Computed values

Crystal & Symmetry & Theory & Mean electron mass [m_e] \\
\hline
AsGa2InS3 & Cm, monoclinic & MGGAC & 0.23 \\
As4Li4MgZn3 & P-43m, cubic & PBEsol+D3(BJ) & 0.07 \\
Hg2Mg2STe3 & Pmm2, orthorhombic & r²SCAN & 0.11 \\
Ge5S2Te3 & Cm, monoclinic & PBEsol & 0.17 \\
AlF6NaTl2 & Fm-3m, cubic & r²SCAN & 0.47 \\
AlAs2Ga2Sb & Cm, monoclinic & HSE06 & 0.08 \\
Ag3AuTeSe & Cm & rVV10 & 0.19 \\
Ca3PbS4 & P4/mmm, tetragonal & mBJ & 0.25 \\
Au2GeS4Si & Fmm2, orthorhombic & SOGGA & 0.52 \\
half-Heusler GaPtTa & - & TASK & 0.23 \\
CaLa2O4 & Fd-3m, cubic & r²SCAN & 0.89 \\
GaMg2N4P & Pmn2_1, orthorhombic & r2SCAN+D3(BJ) & 0.32 \\
Ca3BiBrCl2 & P4/mmm & HSE06 & 0.41 \\
N4Sc2SnZn & I-4, tetragonal & LDA & 0.55 \\
CdSSeSr & R3m, rhombohedral & r2SCAN+D3(BJ)-ATM & 0.19 \\
Li4N2Zn & R-3m, rhombohedral & mBJ & 0.72 \\